First-principles data

[ωB97M-V//ωB97X-D3(BJ)] gas-phase dissociation GeMe3(iPr)⁺ → GeMe3 + iPr⁺ (remark: not checked against measurements): energy change on dissociation at 0 K = 2.20 eV
[r2SCAN+rVV10] Hf single atom + V_S(top) in free-standing 1T-ZrS2 monolayer, where it lands from above, in a periodic sheet of 47 atoms: energy of the highest occupied state referenced to the atom-side vacuum level = -5.03 eV, LUMO energy relative to the vacuum level on the atom's side = -4.66 eV
[hybrid DFT (HSE06)] Se adatom at the S surface of suspended single-layer Janus 2H-WSSe (remark: such values missed their lab check): ε(+/0) − Ev = -0.24 eV, Ec − ε(+/0) = 2.47 eV, (+1/0) charge transition level relative to the vacuum level = -6.05 eV, ε(0/-) − Ev = 2.54 eV, Ec − ε(0/-) = -0.30 eV, (0/-1) charge transition level relative to the vacuum level = -3.28 eV
[PBEsol ΔSCF on r2SCAN+rVV10 geometries] amorphous SiO2 with a surface OH density of 4.1 nm⁻², C atom (in C12H34N4Zr; bonded to 3 H and C; 5.1 Å above the adsorbate-free surface's top heavy atom) of reacted Zr(NEtMe)4 (turned into C12H34N4Zr (with H2 from the slab, on O)), coverage 0.69 per nm² (remark: not checked against measurements; one small patch, and a learned potential made the glass; the surface is metastable, as it has a lower form; other products may be lower): core-level C 1s binding-energy shift (relative to C bonded to 3 H and C in gaseous Zr(NEtMe)4) = 1.24 eV
[ωB97M-V/SMD//B3LYP-D4 with 12 explicit outer waters] the aqueous equilibrium [Ag(NH3)2]⁺ + NH3 ⇌ [Ag(NH3)3]⁺ (remark: this method missed its lab check; the method's mean absolute error on like measurements is 1.8 log units): log10 of the stability constant at 25 °C = 1.8, ΔG°_rxn(25 °C) = -10.2 kJ/mol
[DFT (r2SCAN)] amorphous In-Ga-Zn oxide (In:Ga:Zn = 1:2:1), O atom (bonded to 1 In, 1 Ga and 1 Zn; 3.82 Å from the defect) at interstitial H (charge +1; as a hydroxyl; nearest metals Zn at 2.3 Å, Ga at 2.5 Å, In at 2.7 Å, Zn at 2.8 Å and Ga at 3.0 Å) (remark: not checked against measurements; a learned potential made the glass; includes a lasting rearrangement of the glass; without the cell's charged background, about 0.2 eV higher per unit of positive charge; with the core hole its sign may differ): initial-state chemical shift of the O 1s binding energy from its mean in the defect-free film = -0.33 eV, initial-state ΔBE(O 1s) vs. the same atom without the defect = -0.01 eV
[r2SCAN+rVV10] amorphous Hf2Si2O5N2, reaction Si-N + NH3 → Si-NH2 + H-N of one molecule with one Si-N bond, at one 1.78 Å bond picked for a low transition state and for a low product, with the attacked Si bonded to 3 O and 1 N, and the leaving N to 3 Si at angles of 116° and 120° to the bond (remark: barely checked against measurements; a learned potential made the glass; probably about 0.2 eV too low, to judge by coupled cluster on molecules; the search is unsure in glasses with a metal): transition-state energy relative to the gas-phase molecule and pristine glass = 0.09 eV, activation barrier ΔE‡ referenced to the molecule's most stable precursor state at the bond = 0.25 eV
[r2SCAN-D4//ωB97X-D3(BJ)] gas-phase dissociative electron attachment e⁻ + TiMe2 → TiMe + CH3⁻ (remark: not checked against measurements): reaction threshold energy from thermochemistry at 0 K = 2.67 eV
[r2SCAN+rVV10] GaN (wurtzite), Sb content 8.33% of cation sites, stress-free, one quasi-random Ga44Sb4N48 cell (remark: this method missed its lab check): high-frequency dielectric constant perpendicular to the c axis = 6.12, ion-clamped dielectric constant parallel to c = 6.43
[LAK ΔSCF on r2SCAN geometries] amorphous In2O3, O atom (of a hydroxyl; neighbours In at 2.21 Å (which has 5 O), In at 2.22 Å (5 O), In at 2.28 Å (5 O); H at 0.972 Å; 0.97 Å from the defect) at an O vacancy holding two H (charge +2; as one H on metal and a hydroxyl; the missing O was bonded to 4 In; nearest metals In at 2.1 Å, In at 2.5 Å, In at 2.8 Å, In at 2.9 Å and In at 3.5 Å) (remark: a learned potential made the glass; without the cell's charged background, about 0.2 eV higher per unit of positive charge): O 1s binding energy relative to the average for oxygen in the defect-free film = 2.79 eV
[r2SCAN+rVV10] clean Cu(111) surface after uptake of 6.1 I atoms/nm², 0.66 nm² cell: mean Bader charge (added I bonded to 3 Cu, in an hcp hollow) = -0.29 e, mean I-Cu bond length (added I bonded to 3 Cu, in an hcp hollow) = 2.645 Å
[RPBE//r2SCAN+rVV10] Cl-terminated m-HfO2(-111) (9.2 Cl nm⁻²), reaction Hf(OCH3)4* → Hf vacancy + Hf(OCH3)4(g) at a top Hf atom (originally bonded to 4 O and 3 Cl), 1.31 nm² cell (remark: not checked against measurements; a state may be metastable; includes the strain of a crowded layer; may include a rearrangement of the surface): E_des(etch product) = 0.64 eV
[r2SCAN+rVV10] (010) 180° DW in polar Pca21-phase Hf0.5Zr0.5O2, with the tetragonal pattern kept and the polar layers in register, cations ordered in planes that alternate along c, at -3% biaxial strain across the polar axis (remark: not checked against measurements): domain-wall energy = 445 mJ/m², barrier for the whole wall to move one step, with oxygen staying in its cation tetrahedron = 44.5 mJ/m², critical electric field for barrier-free sideways motion of the whole domain boundary at 0 K, with no O leaving its cation tetrahedron = 3.1 MV/cm, polarisation change across the wall, with oxygen remaining in its cation tetrahedron = 127.5 μC/cm2, expansion across the domain wall = 11 pm
[PBE0-D3(BJ)//ωB97X-D3(BJ)] gaseous [AlI3]2, name: aluminium triiodide dimer (remark: not checked against measurements): adiabatic IE with rearrangement upon ionization = 8.35 eV, vertical electron affinity = 0.91 eV, EA_ad (rearranged anion structure) = 2.31 eV, VDE of the anion after isomerisation = 4.23 eV
[ωB97M-V without VV10//ωB97X-D3(BJ)] gaseous Al(tBu), name: (tert-butyl)aluminium: electric dipole moment = 0.35 D
[r2SCAN ΔSCF on r2SCAN+rVV10 geometries] surface-hydroxylated m-ZrO2(-111) (4.5 OH_br/nm²), surface Zr atom (bonded to 7 O, and to O of the adsorbate; 1.9 Å below the adsorbate-free surface's top heavy atom) beside reacted H2O2 (split into HO2 (on Zr) and H (on O)), coverage 0.75 per nm² (remark: its lab check passed, but had no case like this; other products may be lower; less sure for a transition metal in a compound): Zr 3d5/2 core-level shift with respect to the substrate line = 0.23 eV, Zr 3d5/2 initial-state shift vs. the substrate line = 0.16 eV, screening component of the substrate-referenced zirconium 3d5/2 binding-energy shift = 0.07 eV